Computed values

At the r²SCAN+rVV10 level, orthorhombic AlCNSi in Pmn21 shows a density of 3.25 g/cc, an energy above the convex hull of competing phases of 53 meV/atom and a cohesive energy of the solid of 6.21 eV/atom.
According to hybrid DFT (HSE06), orthorhombic samarium aluminate (remark: 4f levels left out) has a theoretical minimum direct band gap of 6.21 eV.
At the r²SCAN+DMFT at 600 K with a fixed double counting, paramagnetic, from the conductivity under 0.5 eV level, tetragonal GaMnNi2 in I4/mmm shows an effective plasma frequency ω_p from the DMFT optical spectral weight below 0.5 eV of 4.10 eV.
At the DFT (r2SCAN) level, orthorhombic AuI4Rb2 in Pbam shows a cell volume per atom of 45.8 Å³ per atom.
According to derived from AMSET without the carriers' screening of phonons (r²SCAN's bands fitted to HSE06's, with spin-orbit coupling), and from the phonons' Boltzmann equation (r²SCAN), tetragonal Be2CuGaTe4 in I-4 (temperature: 600, bands: hse06, carriers: holes, doping: 19) has a peak p-type ZT at 600 K with the lattice thermal conductivity scaled from 300 K of 0.152.
According to DFT (r2SCAN), orthorhombic S4SbSc5 in Immm has a current spin polarisation (positive for majority spin) of 0.00 %, a smallest unscreened plasma frequency for any polarisation direction of 3.52 eV, a ħω_p (largest principal component) of 5.34 eV, a bulk resistivity times mean free path, ρ_0λ of 13.6 10⁻¹⁶ Ω m², a (ρλ)_min (best transport axis) of 10.9 10⁻¹⁶ Ω m² and a resistivity scaling figure of merit ρ_0 × λ (worst axis) of 21.9 10⁻¹⁶ Ω m².
According to DFT (r2SCAN), orthorhombic B2Fe5Tm in Immm has a cell volume per atom of 11.5 Å³ per atom.
According to DFT (r2SCAN), AgHg2InTe4 in I-42m has a bulk modulus B of 41 GPa.